Computed values

Task: estimate the r2SCAN ΔSCF result for a C-for-S substitution complexed with a C-for-S substitution ($\mathrm{C_{S}}$–$\mathrm{C_{S}}$) in 2H-molybdenum disulphide (2H polytype, at the measured lattice, charge 0, atom: Mo with 2 C at 2.02 to 2.03 Å and 4 S at 2.40 Å, 2.0 Å from the defect) (remark: such values missed their lab check, which had only other elements).
Answer: core-level Mo 3d binding-energy shift (relative to the perfect crystal) -0.40 eV, initial-state part of the Mo 3d shift (relative to the perfect crystal) -0.40 eV and final-state (screening) part of the Mo 3d shift (relative to the perfect crystal) 0.00 eV